{"compound": "Na2LiCaCuMo3O12", "space_group": "Ibca", "method": "DFT-r2SCAN", "net magnetic moment μ [Bohr magnetons per atom]": 0.00}
{"compound": "LiVF6", "space_group": "P21", "method": "r2SCAN+U+rVV10", "net magnetic moment μ [Bohr magnetons per atom]": 0.00}
{"compound": "trigonal AgY4Na3Se6S2", "space_group": "P3m1", "method": "DFT-r2SCAN", "net magnetic moment μ [Bohr magnetons per atom]": 0.00}
{"compound": "orthorhombic Bi2Ca5SrBaSiO6", "space_group": "Fmm2", "method": "DFT-r2SCAN", "net magnetic moment μ [Bohr magnetons per atom]": 0.00}
{"compound": "rhombohedral TaRa3CsO6", "space_group": "R-3c", "method": "DFT-r2SCAN", "net magnetic moment μ [Bohr magnetons per atom]": 0.00}
{"compound": "monoclinic Hf2Cu3NaO6", "space_group": "C2/m", "method": "DFT-r2SCAN", "net magnetic moment μ [Bohr magnetons per atom]": 0.00}
{"compound": "3R-MoSe2", "method": "r2SCAN+rVV10", "net magnetic moment μ [Bohr magnetons per atom]": 0.00}
{"compound": "Nowotny–Juza CdLiP", "method": "r2SCAN+rVV10", "net magnetic moment μ [Bohr magnetons per atom]": 0.00}
{"compound": "tetragonal Zr2Ca2Li3NaF16", "space_group": "P-4", "method": "DFT-HSE06", "net magnetic moment μ [Bohr magnetons per atom]": 0.00}
{"compound": "tetragonal Hf2Ba3KRbO5ClF5", "space_group": "P4/nmm", "method": "r2SCAN+rVV10", "net magnetic moment μ [Bohr magnetons per atom]": 0.00}
{"compound": "tetragonal Bi4RhNi2Mn2", "space_group": "P42/m", "method": "DFT-r2SCAN", "net magnetic moment μ [Bohr magnetons per atom]": 1.00}
{"compound": "La2Rh4Pb3", "space_group": "Cmce", "method": "r2SCAN+rVV10", "net magnetic moment μ [Bohr magnetons per atom]": 0.00}
{"compound": "orthorhombic HfCs2O3", "space_group": "Cmcm", "method": "DFT-HSE06", "net magnetic moment μ [Bohr magnetons per atom]": 0.00}
{"compound": "SmRh2Ge2", "space_group": "I4/mmm", "method": "DFT-r2SCAN", "remark": "4f moments left out", "net magnetic moment μ [Bohr magnetons per atom]": 0.00}
{"compound": "Ba3SnSi3Se", "space_group": "Pnma", "method": "r2SCAN+rVV10", "net magnetic moment μ [Bohr magnetons per atom]": 0.00}
{"compound": "tetragonal Pd6CsTe2", "space_group": "P4/mmm", "method": "DFT-r2SCAN", "net magnetic moment μ [Bohr magnetons per atom]": 0.00}
{"compound": "trigonal Ti3C2Sb", "space_group": "P-3m1", "method": "DFT-r2SCAN", "net magnetic moment μ [Bohr magnetons per atom]": 0.00}
{"compound": "RbNbTeO6", "space_group": "P-4m2", "method": "r2SCAN+rVV10", "net magnetic moment μ [Bohr magnetons per atom]": 0.00}
{"compound": "rhombohedral ordered GaTe0.375S0.625", "space_group": "R3m", "method": "optB86b-vdW", "net magnetic moment μ [Bohr magnetons per atom]": 0.00}
{"compound": "tetragonal Bi7RhMg8K8", "space_group": "P4mm", "method": "r2SCAN+rVV10", "net magnetic moment μ [Bohr magnetons per atom]": 0.00}
{"compound": "hexagonal ordered GaTe0.5Se0.5", "space_group": "P-6m2", "method": "r2SCAN+rVV10", "net magnetic moment μ [Bohr magnetons per atom]": 0.00}
{"compound": "Cs3CuMoSeS4", "space_group": "P21/m", "method": "r2SCAN+rVV10", "net magnetic moment μ [Bohr magnetons per atom]": 0.00}
{"compound": "Ta3Co4Zn", "space_group": "R-3m", "method": "DFT-r2SCAN", "net magnetic moment μ [Bohr magnetons per atom]": 0.62}
{"compound": "monoclinic Nb29N49", "space_group": "Cm", "method": "DFT-PBEsol", "net magnetic moment μ [Bohr magnetons per atom]": 0.00}
{"compound": "orthorhombic AsON", "space_group": "I212121", "method": "r2SCAN+rVV10", "net magnetic moment μ [Bohr magnetons per atom]": 0.00}
{"compound": "tetragonal Mg3Rb9H14F", "space_group": "I4/mcm", "method": "DFT-r2SCAN", "net magnetic moment μ [Bohr magnetons per atom]": 0.00}
{"compound": "cubic Si7C", "space_group": "P-43m", "method": "DFT-r2SCAN", "net magnetic moment μ [Bohr magnetons per atom]": 0.00}
{"compound": "tetragonal WCu2Te4", "space_group": "I-42m", "method": "rev-vdW-DF2", "net magnetic moment μ [Bohr magnetons per atom]": 0.00}
{"compound": "rhombohedral AlCu5NiKAs2", "space_group": "R3m", "method": "DFT-r2SCAN", "net magnetic moment μ [Bohr magnetons per atom]": 0.00}
{"compound": "LiRh3O6", "space_group": "Pnnm", "method": "DFT-r2SCAN", "net magnetic moment μ [Bohr magnetons per atom]": 0.20}
{"compound": "orthorhombic Al5Ti3", "space_group": "Pmmm", "method": "DFT-r2SCAN", "net magnetic moment μ [Bohr magnetons per atom]": 0.00}
{"compound": "tetragonal InPt2Th2", "space_group": "P4/mbm", "method": "DFT-r2SCAN", "net magnetic moment μ [Bohr magnetons per atom]": 0.00}